First-principles data

1. Ba5 O13 Zr4 [Ccce]: r2SCAN+rVV10 with PBEsol's Born charges and ε∞ (remark: its symmetry isn't settled) static dielectric constant ε0 (at 0 K) 41